At the r²SCAN with semicore states level, a Ga atom (bonded to 4 O at 1.78 to 1.89 Å) in a-Ga₂O₃ (quenched, defect-free, sample ID 1) (remark: such values missed their lab check; a learned potential made the glass) shows a ⁷¹Ga C_Q of -26.3 MHz.
At the r²SCAN level, wurtzite AlN with Ca on 16.7% of the cation sites and Zr on 16.7% of the cation sites (stress-free, one quasi-random Al32Ca8Zr8N48 cell) shows a stiffened longitudinal acoustic velocity along c of 8.15 km/s.
At the RPBE//rev-vdW-DF2 level, the reaction CH* → C* + H* on Si-terminated PtSi(011) (axes b < a < c) (remark: not checked against measurements; the surface itself rearranges) shows a surface reaction energy ΔE, each adsorbate in its own cell of 0.64 eV.
At the transition-state theory on HSE06-D3(BJ)//r²SCAN+rVV10 level, W(CO)6 adsorbed on a full inhibitor layer of aniline (bound by aniline + OH* → C6H6N* + H2O; 4.5 per nm²) on a-Al₂O₃ slab with 7.2 surface OH per nm² (cell footprint 1.11 nm²) (remark: not checked against measurements; one patch of a glass that a learned potential made; the slab has a lower form; with estimated vibrations) shows a base-10 logarithm of the rate constant for desorption of the intact molecule in s⁻¹ at 150 °C of 12.7.
According to r²SCAN, a vacant niobium site (Va_Nb) in Nb₃Al (space group Pm3̄n) (remark: the lattice has imaginary phonons in one or more functionals) has a defect relaxation volume (216-site supercell) of -6.3 Å^3 and a distance from the vacancy to the nearest Nb atom of 2.38 Å.
At the r²SCAN level, an O vacancy–NH complex near the amorphous SiO₂/amorphous InGaZnO₄ interface (model 2) (in the amorphous SiO₂, 1.7 Å away from interface 1) (remark: one site in one model; this method missed its lab check) shows a N-H bond length, charge state 0 of 1.017 Å, a harmonic-approximation N-H stretch wavenumber ν̃ at q = 0 of 3485 cm-1, an anharmonic nitrogen-hydrogen stretching wavenumber, charge 0 of 3339 cm-1, a harmonic N–D stretching frequency, charge state 0 of 2547 cm-1 and an anharmonic N-D stretch wavenumber at charge state 0 of 2468 cm-1.
At the rev-vdW-DF2//r²SCAN+rVV10 level, the etch step *MoOCl3 + *Cl → MoOCl4(g) (the Mo is an adatom, and takes Cl from the terrace) on Mo(110) with 3.6 Cl per nm² on its terrace (1.12 nm² cell) (remark: not checked against measurements; its electronic state is in doubt) shows a ΔE_rxn (to separated products) of 6.63 eV and an energy of reaction forming the adsorbed product, lowest-energy structure found of 0.60 eV.
According to HSE, Ti on Hf's site next to interstitial H in HfZrO4 (space group Pc) (an ordered alloy, in its lowest form at each charge) (remark: not checked against measurements) has a ΔV_rel (q = -2, EF = EV) of 2.7 Å^3 and a relaxation volume in charge state -2 with the Fermi level at the conduction band minimum of -0.8 Å^3.
According to scalar-relativistic CCSD(T), a neutral P atom interacting with a neutral Ca atom in vacuum (lowest electronic state found, relative to the separated-atom limit) (remark: not checked against measurements) has an interaction energy at a separation of 0.45 Å of 947.2 eV, an interaction energy at a separation of 0.5 Å of 709.2 eV, an interaction energy at a separation of 0.6 Å of 429.8 eV, an interaction energy at a separation of 0.7 Å of 283.3 eV, an interaction energy at a separation of 0.8 Å of 192.8 eV and an interaction energy at a separation of 0.9 Å of 127.2 eV.
According to LAK ΔSCF on r²SCAN geometries, an O atom (neighbours Zn at 1.90 Å (which has 4 O), Zn at 1.99 Å (5 O), In at 2.18 Å (5 O), Ga at 2.19 Å (5 O)) in amorphous In-Ga-Zn oxide (In:Ga:Zn = 2:1:3) (defect-free, quenched sample 2) (remark: not checked against measurements; a learned potential made the glass) has an O 1s core-level binding energy shift relative to the O average in the defect-free film of -0.59 eV.
At the r²SCAN level, an O atom (bonded to 2 Ga and 2 Zn; 3.35 Å from the defect) at an O vacancy holding one H (charge -1; as H on metal; the missing O was bonded to 1 In and 3 Zn; nearest metals In at 1.4 Å, Zn at 2.2 Å, Zn at 2.4 Å, Zn at 3.0 Å and In at 3.2 Å) in a-InGaZnO₄ (remark: such values missed their lab check; a learned potential made the glass; metals trap two of the electrons, and in HSE06 such forms are almost never as stable as charge +1; includes a lasting rearrangement of the glass; the sign means little, as η is near 1) shows a NQCC C_Q for ¹⁷O of 4.31 MHz and an asymmetry parameter η of the electric field gradient tensor of 1.
According to harmonic transition-state theory on rev-vdW-DF2, the reaction Ti(N(CH3)2)2N* → Ti(N(CH3)2)N* + N(CH3)2* on N/Ti-terminated TiN(100) (remark: this method missed its lab check on barriers) has a log₁₀ of the forward rate constant kf (s⁻¹) at 200 °C of -6.7, a log₁₀ of the forward rate constant kf (s⁻¹) at 300 °C of -3.3, a log₁₀ of the forward rate constant kf (s⁻¹) at 400 °C of -0.8 and a log₁₀(k_−1/s⁻¹), reverse step, per site with θ = 1 for each reacting adsorbate, T = 300 °C of 9.1.
At the r²SCAN with HSE06 band edges level, a fluorine interstitial defect (Fᵢ) in rutile SnO₂ (at the chemical-potential limit giving the lowest formation energy, Δμ(F) = -2.43 eV (elemental reference)) (remark: a lower state may be missing; not checked against measurements) shows a formation energy in the 0 charge state with the Fermi level at the valence band maximum of 3.68 eV and a formation energy in the -1 charge state with the Fermi level at the valence band maximum of 5.33 eV.
At the r²SCAN+rVV10 level, the reaction Si-H + H2O → Si-OH + H2 of one molecule with one Si-H bond in H₁₂Si₁₀₈ model of a-Si:H with 10% H (at one 1.5 Å bond picked as typical, with the attacked Si bonded to 2 H and 2 Si, and the leaving H to 1 Si, at the transition state) (remark: a learned potential made the glass) shows a net Bader charge of the silicon atom under attack of 1.50 e, a q_Bader(leaving H) of -0.53 e, a QTAIM charge of the molecule's O atom of -1.37 e and a Bader charge on the transferred H atom of 0.48 e.
According to r²SCAN+rVV10, zinc blende AlN doped with 16.7% Ga on the cation sites (unstressed, disorder represented by a single Al₄₀Ga₈N₄₈ quasirandom cell) has a cell parameter a of 4.386 Å.
According to rev-vdW-DF2, CN adlayer on Si-terminated NiSi₂(111) (1.15 nm² of surface per periodic cell) (remark: the surface itself rearranges; lies above a mixture of thinner and denser layers in rev-vdW-DF2; may be far too high, as forms that rebuild the surface were set aside) has a Φ(θ = 11.3 nm⁻²) of 8.32 eV, a Bader net charge per adsorbed species (mean) at 11.3/nm² of -0.86 e, a Φ(θ = 14.8 nm⁻²) of 8.45 eV and a Bader net charge per adsorbed species (mean) at 14.8/nm² of -1.38 e.
At the RPBE//r²SCAN+rVV10 level, the reaction O-Hf(NEtMe)3* + HCOOH → O-Hf(NEtMe)2(O2CH)* + HNEtMe (co-reactant's ligand exchange; following O-H* + Hf(NEtMe)4 → O-Hf(NEtMe)3* + HNEtMe; the grafted Hf is bonded to one O and one OH of the surface) on α-cristobalite SiO₂(101) surface with a single-silanol density of 4.9 nm⁻² (cell cross-section 1.63 nm² parallel to the surface) (remark: r2SCAN+rVV10 missed its lab check on barriers; a higher saddle may lie on the way; a lower path may exist; includes a rearrangement after desorption; the saddle may be that of another motion) shows an overall reaction barrier, maximum energy rise from any state to a subsequent state, including product desorption of 0.40 eV.
According to DD-r²SCAN + one-dimensional multiphonon theory with HSE06 coupling, Ti on Si's site next to a vacancy of C in 4H-SiC (space group P63mc) (on the hexagonal site of C and the quasi-cubic site of Si, net spin 0 μB at charge +2 and 1 μB at charge +1) (remark: such values missed their lab check badly, and real capture can be far faster) has a hole capture cross-section σp at room temperature via direct multiphonon emission, defect charge q = +1 before capture of 3.6e-21 cm².
At the r²SCAN+rVV10 level, the reaction N-H* + N-Si(SiCl3)Cl2* → (N)2Si(SiCl3)Cl* + HCl (later ligand exchange; following N-H* + Si2Cl6 → N-Si(SiCl3)Cl2* + HCl; the grafted Si is bonded to one NH of the surface; SiCl3 = trichlorosilyl) on β-Si₃N₄ (0001) surface with NH₂ and NH densities of 6.0 and 6.0 nm⁻², respectively (cell cross-section 1.50 nm² parallel to the surface) (remark: this method missed its lab check on barriers; may be largely strain; other bonds change too; the saddle may be that of another motion) shows an activation energy of the reverse reaction starting from the adsorbed products of 0.87 eV and an overall reaction barrier, maximum energy rise from any state to a subsequent state, including product desorption of 1.87 eV.
At the rev-vdW-DF2//r²SCAN+rVV10 level, PH₃ on an initially clean (101̄0) surface of AlN (adsorbed without dissociation, 1.08/nm²) (remark: not checked against measurements) shows an adsorption energy, defined as E(adsorbate/surface) − E(surface) − E(free adsorbate) of -1.04 eV.
At the GGA-PBEsol level, La,Al-codoped polar orthorhombic (Pca2_1) ZrO₂ with La on 6.25% and Al on 6.25% of the cation sites and compensating vacancies on 3.12% of the O sites (fully relaxed, one Zr₂₈La₂Al₂O₆₂ special quasirandom structure (SQS), single-domain, x_1 along the long axis and x_3 along P, with P referenced to fluorite) (remark: not checked against measurements; the polar phase is strongly distorted) shows a piezoelectric coefficient e33 of -1.50 C/m², a piezoelectric coefficient e31 of 0.80 C/m², a piezoelectric coefficient e32 of -2.31 C/m², a piezoelectric coefficient e15 of 0.17 C/m² and a piezoelectric coefficient e24 of 1.19 C/m².
According to HSE06+rVV10 on r²SCAN+rVV10 geometries, a lone nickel (Ni) atom on free-standing pristine monolayer 1H-WSe₂, lattice stretched 2% in both in-plane directions (remark: not checked against measurements) has a trans-sheet penetration energy barrier measured from the as-landed position of 1.07 eV.
According to r²SCAN, polar Pca2₁ orthorhombic HfO₂ ((011) thin film, 0% epitaxial strain, lowest unconstrained path found for ferroelectric switching of 32 f.u.) (remark: not checked against measurements) has a ferroelectric switching barrier of 56.5 meV per formula unit.
According to ωB97X-D3(BJ), gaseous Zr(SH)3 (name: tris(sulfanyl)zirconium) has a Hirshfeld charge of the zirconium atom of 0.46 e, a Hirshfeld charge per sulfanyl ligand of -0.15 e, a Hirshfeld spin density on Zr of 0.93, a lowest Hirshfeld spin population on one sulfanyl ligand of 0.01 and a highest Hirshfeld spin population on one sulfanyl ligand of 0.04.
At the HSE level, a ruthenium-on-gallium substitution (Ru_Ga) in GaP (total magnetic moment 1 μB for q = 0 and 2 μB for q = -1) (remark: the spin is unsure; such energies were too low in their lab check) shows a vertical photoluminescence energy for electron capture at charge 0 of 0.69 eV, a vertical photoionization energy for electron emission from charge state -1 of 1.08 eV, a photon energy of vertical emission on hole capture at charge -1, if radiative of 1.18 eV and a vertical optical ionization energy, hole to the valence band, initial charge state 0 of 1.57 eV.
At the RPBE//rev-vdW-DF2 level, the reaction Mo(NH3)(PF3)2* → Mo(NH2)(PF3)2* + H* on Mo/N-terminated β-Mo2N(001) shows an ETS − EIS, with the adsorbed reactant as initial state of 0.81 eV.
According to r²SCAN-D4/SMD//B3LYP-D4, the aqueous cleavage of the Si-C bond of SiF3-CH3 (a cluster model of a low-k organosilicate) by HF (no further explicit waters, etchant at 1 mol/L, direct path with no adduct) (remark: this method missed its lab check) has a Gibbs energy of activation at 25 °C taken as the largest increase from the reactants or any preceding minimum of 150.3 kJ mol⁻¹ and a log10(k_Eyring/s⁻¹) per bond at 25 °C with 1 mol/L etchant of -13.5.
According to HSE, H at an interstitial site in amorphous In-Ga-Zn oxide (In:Ga:Zn = 5:1:6 at. ratio) (mean over 5 sites with 3 In around the hydroxyl's O) (remark: a learned potential made the glass; not checked against measurements) has a smallest single-jump barrier for the proton to move to another O, charge +1 of 0.45 eV.
According to rev-vdW-DF2, the reaction W(C2H4)Br* → W(C2H4)* + Br* on W(110) (remark: this method puts whole depositions too far uphill) has a surface reaction energy ΔE, each adsorbate in its own cell of 0.30 eV.
At the r²SCAN level, the P-4m2 phase of Si₃Ge in which antimony substitutes for 4.17% of the silicon atoms (1.5×10²¹ dopants per cm³) (ordered alloy, periodic array of neutral dopants, site beside 2 Si and 2 Ge, at the undoped r2SCAN lattice, site symmetry mm2) (remark: not checked against measurements; another form is close in energy, and other methods may prefer it) shows an average distance from Sb to its nearest neighbors of 2.588 Å, a smallest first-neighbour distance around antimony of 2.566 Å, a longest first-neighbour distance around the antimony atom of 2.610 Å, a Sb off-center displacement of 0.01 Å and a mean NN distance dNN of the replaced atom (undoped host) of 2.379 Å.
At the ωB97X-D3(BJ) level, gaseous GaMeBr2⁺ (doublet, cation of: dibromo(methyl)gallium) shows a zero-point energy correction of 1.037 eV, a smallest harmonic wavenumber of 32 cm-1 and a highest harmonic vibrational frequency of 3192 cm-1.
According to rev-vdW-DF2, the decomposition of surface-bound CH₂CO to surface-bound CH₂C and oxygen adatom on Rh(211) has a breaking C-O bond distance at the TS of 1.88 Å, a ν‡ (magnitude of the imaginary frequency, fixed slab) of 449 cm-1, a net adsorbate charge at the transition state from Bader analysis of -0.83 e and a ZPE(TS) − ZPE(reactant state) of -0.04 eV.